MgGeP2 in I-42d was studied in DFT (PBEsol), where its bulk modulus equals 69 GPa.